First-principles data

Compound & System & Theory & Remark & Initial-state O 1s core-level shift (CLS) from the mean O binding energy in the defect-free film [eV] & Initial-state oxygen 1s core-electron binding energy minus that of the same atom without the defect [eV] \\
\hline
non-crystalline InGaZnO4 formed by cooling at 3 kelvin per picosecond & O atom (bonded to 1 In, 1 Ga and 2 Zn; 3.07 Å from the defect) at an O vacancy holding two H (charge +2; as one H on metal and a hydroxyl; the missing O was bonded to 1 In, 1 Ga and 2 Zn; nearest metals Ga at 1.9 Å, Zn at 2.1 Å, Zn at 2.5 Å, In at 2.6 Å and Ga at 3.5 Å) & r2SCAN & not checked against measurements; a learned potential made the glass; includes a lasting rearrangement of the glass; without the cell's charged background, about 0.2 eV higher per unit of positive charge; with the core hole its sign may differ & -0.03 & 0.00 \\